Calculated properties

Crystal  Space group  Functional  Pass-axis transmittance of the wire grid at 193 nm [%]
Cs4PrDy2BiSeS7  Cm  Meep, on r2SCAN with the gap of HSE06  28